## BaMg<sub>3</sub>Ga<sub>2</sub>Ge<sub>2</sub>O<sub>10</sub>Cl<sub>2</sub> [C2]
DFT-HSE06 results
V/N: 14 Å3/atom